Calculated properties

Crystal	Symmetry	System	Method	Remark	Result
VReS₄	-	freestanding sheet, +4.5% uniaxial strain along the shortest lattice vector, other dimensions fixed	DFT (PBE)	-	electron affinity 4.87 eV
chalcopyrite zinc silicon arsenide	-	-3% biaxial strain parallel to (100)	DFT (PBE)	-	electron effective mass 0.35 electron masses
L12 ScPd3	Pm-3m	-	DFT (PBE)	-	density of states within about 0.2 eV of the Fermi level 0.641 states/eV per atom; mean Fermi velocity 3.732 10⁵ m/s; shear modulus (Hill average) 62.35 GPa; Young's modulus (Hill average) 163.9 GPa; elastic constant C11 200.1 GPa; elastic constant C12 120.4 GPa
rhombohedral RhPt	R3̄m, no. 166	-	PET-MAD-S 1.6 (machine-learned potential)	without LO-TO splitting	highest zone-center phonon 229 cm⁻¹